Calculated properties

Ge<sub>3</sub>N<sub>4</sub> (germanium nitride) in I-43d by SevenNet-l3i5 (machine-learned potential) -> G<sub>Hill</sub> 98.94 GPa, Hill-averaged Young's modulus 251.3 GPa, elastic stiffness c11 258.2 GPa, elastic stiffness c12 143.8 GPa, elastic stiffness c44 142.8 GPa [expt.: Ge3N4 (γ, spinel, Fd-3m): shear modulus 141 GPa (nanoindentation)]
Co1 Ni1 Sn2 in P4/mmm by PET-OMat-S (machine-learned potential) -> G<sub>Hill</sub> 8.04 GPa, Hill-averaged Young's modulus 23.51 GPa, elastic stiffness c11 123.9 GPa, elastic stiffness c12 90.91 GPa, elastic stiffness c13 97.39 GPa, elastic stiffness c33 124.5 GPa
Mn1 Nd2 O4 in I4/mmm by SevenNet-0 (machine-learned potential) (remark: doubtful: it relaxed to a cell whose proportions differ from the given one's by over 8%) -> G<sub>Hill</sub> 47.85 GPa, Hill-averaged Young's modulus 126.9 GPa, elastic stiffness c11 223.4 GPa, elastic stiffness c12 139.8 GPa, elastic stiffness c13 54.66 GPa, elastic stiffness c33 182.3 GPa
Ba3 O9 Ta1 Zr2 in P4/mmm by SevenNet-0 (machine-learned potential) -> G<sub>Hill</sub> 80.93 GPa, Hill-averaged Young's modulus 206.7 GPa, elastic stiffness c11 289.3 GPa, elastic stiffness c12 88.51 GPa, elastic stiffness c13 87.27 GPa, elastic stiffness c33 286.0 GPa